Q: What does RPBE give for O_P in rock-salt indium phosphide (1 out of 16) (remark: doubtful: it includes the strain energy of another functional's geometry)?
A: The ΔE_sub is -2.2 eV.

Task: estimate the PBE+D3 result for neutral As_Ga (next to 2 As and 2 P) in ordered In0.4Ga0.6P0.4As0.6 in Cm, no. 8 (30-atom cell, chemical potentials of the pure elements) (remark: doubtful: it includes the strain energy of another functional's geometry).
Answer: defect formation energy 1.9 eV

Task: estimate the r2SCAN meta-GGA result for neutral V_Ni (14-fold site) in Ni20B6Sn3 in Fm-3m, no. 225 (29-atom host supercell).
Answer: calculated energy gap between occupied and unoccupied states 0.000 eV

Q: What does MEAM (force field) give for Pt3Ni4 in C2/m?
A: The B0 is 221 GPa.

Q: What does PET-OMat-S+D3(BJ) (machine-learned potential) give for LaYCl6 in P-6, no. 174?
A: The modulus of rigidity (Hill average) is 20.11 GPa, the isotropic Young's modulus in the Voigt–Reuss–Hill (VRH) scheme is 51.22 GPa, the maximum zone-centre phonon frequency ω_max of the modelled cell is 261.2 cm-1, the Poisson's ratio (Voigt–Reuss–Hill average) is 0.273, the longitudinal wave velocity of the polycrystalline aggregate is 4.168 km/s and the transverse elastic wave velocity in the polycrystal is 2.328 km/s.

Q: What does DFT (PBEsol) give for a (010)-oriented monoclinic hafnium oxide surface (t_film = 5.2 Å)?
A: The IP is 3.9 eV.

Q: What does PBEsol+U give for a (010)-oriented ordered W0.5Mo0.5O2 surface in Cmmm, no. 65 (t_film = 14.0 Å) (remark: doubtful: it includes the strain energy of another functional's geometry)?
A: The γ_surf is 1.5 J/m2.

Q: What does DFT (PBE) give for neutral Zr_Hf (site 3 of 3) in Hf3Zr4Sn in Pmm2, no. 25 (32-atom host supercell)?
A: The density of states N(E) averaged over approximately EF ± 0.4 eV is 1.051 states/eV per atom.